DFT results

[RPBE ΔSCF on r2SCAN+rVV10 geometries] bare CoSi2(111), ending in a Si-Co-Si trilayer, Br atom (bonded to Si and Co of the surface; one of 2 alike) of reacted SiBr4 (split into Br2Si (on Co and Si) and 2 × Br (on Co and Si)), coverage 0.91 per nm² (remark: its lab check passed, but had no case like this; other products may be lower): E_B(Br 3d5/2) (E_F = 0, calibrated to one experimental line) = 68.99 eV
[PBEsol ΔSCF on HSE06 geometries] SiO₂/Si₃N₄ interface, added Br atom (bonded to 1 Si at 2.20 Å; 3.1 Å into the amorphous Si3N4 from the interface) at a Si dangling bond (backed by three N) with added Br (charge 0; 2.6 Å into the amorphous Si3N4 from the interface) in a stack (remark: atoms' shifts narrowly missed their lab check; one small model of the interface): Br 3d5/2 core-electron binding energy (CEBE) relative to E_v of amorphous Si₃N₄, after one-point calibration to experiment = 69.10 eV